Calculated properties

Experiment gives C (Fd-3m) a bulk modulus of 443 GPa (diamond, 298 K). At the MACE-MPA-0 (machine-learned potential) level, cubic diamond (C) shows an incompressibility of 359 GPa. At the MACE-MPA-0 (machine-learned potential) level, ordered Al0.5In0.5GaO3 [#146] shows an incompressibility of 184 GPa. At the PBE+D3(BJ) level, InGaNSb [#25] shows an incompressibility of 68 GPa. According to MACE-MPA-0+D3(BJ) (machine-learned potential), ordered In0.5GaAl0.5S3 [#8] has an incompressibility of 73 GPa. According to GFN1-xTB (tight binding), In3P2As [#44] has an incompressibility of 62 GPa. At the MACE-MPA-0+D3(BJ) (machine-learned potential) level, CdZn3O4 [P-43m] shows an incompressibility of 123 GPa. According to SevenNet-l3i5+D3(BJ) (machine-learned potential), GeSSe [#156] has an incompressibility of 37 GPa. At the PBEsol level, SnSiC2 [R3m] shows an incompressibility of 169 GPa. According to revPBE, PdCd [P-6m2] (on the lattice of AgCd) has an incompressibility of 53 GPa. According to PBEsol+D3, ordered InSe0.5S0.5 [#186] has an incompressibility of 37 GPa. At the PET-OMat-S (machine-learned potential) level, ordered Hf0.5Ti0.5N [#187] shows an incompressibility of 239 GPa. According to EAM (force field), Fe2PtPd9 intermetallic [#123] has an incompressibility of 200 GPa. According to PET-OMat-S (machine-learned potential), Co2OTe [#156] (remark: doubtful: it relaxed to a cell whose proportions differ from the given one's by over 8%) has an incompressibility of 65 GPa. When Te (P3221) is measured, the bulk modulus is 23 GPa (298 K, isothermal). At the PET-MAD-S 1.6 (machine-learned potential) level, trigonal Te shows an incompressibility of 18 GPa. According to PET-MAD-S 1.6 (machine-learned potential), ZnHfO3 [R3c] has an incompressibility of 179 GPa. When Ge (diamond, Fd-3m) is measured, the bulk modulus is 77.2 GPa (298 K). According to GFN1-xTB (tight binding), beta-tin Ge [I41/amd] has an incompressibility of 102 GPa.